Computed values

crystal, space group, functional, shear modulus [GPa], Young's modulus (Y) [GPa]
GaGeSe4, I-42m, r²SCAN+rVV10, 14, 35
orthorhombic NiCoW4B4, "Pmmm, No. 47", r2SCAN, 221, 549